Calculated properties

A carbon-for-oxygen substitution (CO) in β-gallium sesquioxide (O site (3 × Ga, 1.84–1.94 Å), q = 0) was studied in r2SCAN, where its q_Bader(Ga) for one atom 3.1 Å from the defect center equals 1.97 e and its average Bader charge of 4 O atoms 3.1 Å from the defect center equals -1.30 e.
Within r2SCAN on r2SCAN+rVV10 geometries, a surface Ga atom (bonded to 4 O, and to N of the adsorbate; 2.0 Å below the adsorbate-free surface's top heavy atom) beside intact adsorbed In(NMe2)3 on InGaZnO4 (amorphous, bare surface) (at a coverage of 0.86/nm²) (remark: one small patch, and a learned potential made the glass) is found to have a Bader effective charge of gallium in the ground state of 1.90 e and an atoms-in-molecules (AIM) charge on Ga with the core vacancy present and its charge counted of 2.26 e.
Within r2SCAN, Si on As's site next to a vacancy of Ga in zinc-blende GaAs (F-43m) (charge -2, atom: Ga with 1 Si at 2.40 Å and 3 As at 2.45 to 2.50 Å, 2.4 Å from the defect) is found to have a ground-state partial charge on gallium from Bader analysis of 0.51 e and a change in Ga Bader charge relative to the perfect crystal of -0.16 e.
Ga on Pt's site at the intrinsic stacking fault on (111) in Pt (Fm-3m) was studied in r2SCAN, where its gallium Bader net charge at the nearest site to the fault plane equals 1.01 e, its d_min(Ga–X) at the site nearest the fault plane, X = any neighboring atom equals 2.754 Å, its net atomic charge of Ga from Bader analysis, far from the fault equals 1.03 e, its Ga nearest-neighbour distance far from the fault plane equals 2.746 Å and its defect relaxation volume away from the fault, in the bulk-like region equals -1.4 Å3.
Within r2SCAN, the boron–arsenic complex (BGa–AsN) in hexagonal gallium mononitride (defect charge of 0) is found to have an average Bader charge of 2 Ga atoms 3.6 Å from the defect center of 1.61 e and an average Bader charge of 2 Ga atoms 3.8 Å from the defect center of 1.60 e.
Within r2SCAN (VASP), Ga substituting for Si at an extrinsic stacking fault (ESF) on (111) in elemental silicon (Fd-3m, no. 227) (q = 0, including its carrier, as in heavily doped material) is found to have a gallium Bader net charge at the nearest site to the fault plane of 0.1 e, a minimum Ga–Si separation for the site nearest the fault plane of 2.368 Å, a Ga off-site displacement (site nearest the fault plane) of 0.01 Å, a net atomic charge of Ga from Bader analysis, far from the fault of 0.1 e, a shortest Ga–Si bond length far from the fault of 2.375 Å and a Ga off-site displacement (far from the fault plane) of 0.01 Å.
Ga on Zr's site next to a vacancy of O in monoclinic ZrO2 (P21/c) (charge -1, on the O site with 3 Zr at 2.05 to 2.16 Å, atom: Ga with 3 O at 1.95 to 2.38 Å, part of the defect) was studied in r2SCAN, where its ground-state partial charge on gallium from Bader analysis equals 0.85 e.
Cu-site Ga at the (111) ISF in copper (Fm-3m, no. 225) was studied in r2SCAN, where its gallium Bader net charge at the nearest site to the fault plane equals 0.27 e, its d_min(Ga–X) at the site nearest the fault plane, X = any neighboring atom equals 2.545 Å, its net atomic charge of Ga from Bader analysis, far from the fault equals 0.27 e, its Ga nearest-neighbour distance far from the fault plane equals 2.545 Å and its defect relaxation volume away from the fault, in the bulk-like region equals 2.9 Å3.
Within r2SCAN+rVV10, one Ga atom on free-standing pristine hexagonal bilayer SiO2 (where it lands) is found to have a QB(Ga) of 0.17 e, an atomic moment of gallium by Hirshfeld analysis of 0.62 μB, a total magnetization of 1 μB, a minimum Ga–O separation of 2.89 Å and a minimum Ga–Si separation of 3.48 Å.
one Ga atom on free-standing monolayer 1T-HfS2 with two S vacancies, one in each face and as close as they can be (where it lands) was studied in r2SCAN+rVV10, where its QB(Ga) equals 0.20 e, its minimum Ga–S separation equals 2.68 Å and its minimum Ga–Hf separation equals 3.16 Å.
Within r2SCAN, substitutional Ga on the Ta site at the maximum of the generalized stacking fault energy (GSFE) curve for 1/2[1-11] slip on the (110) plane in elemental tantalum (Im-3m, no. 229) is found to have a gallium Bader net charge at the nearest site to the fault plane of -0.80 e, a d_min(Ga–X) at the site nearest the fault plane, X = any neighboring atom of 2.794 Å, a net atomic charge of Ga from Bader analysis, far from the fault of -0.77 e, a Ga nearest-neighbour distance far from the fault plane of 2.874 Å and a defect relaxation volume away from the fault, in the bulk-like region of -2.6 Å3.
Within r2SCAN on r2SCAN+rVV10 geometries, a Ga atom (bonded to 3 F, and to O of the surface) of intact adsorbed GaF3 on α-cristobalite SiO2(101) surface with 4.9 single silanol groups per nm² (at a coverage of 0.61/nm²) is found to have a Bader effective charge of gallium in the ground state of 2.06 e, an atoms-in-molecules (AIM) charge on Ga with the core vacancy present and its charge counted of 2.53 e and an adsorbate Bader electron gain in the core-hole state (overstates charge transfer) of 0.17.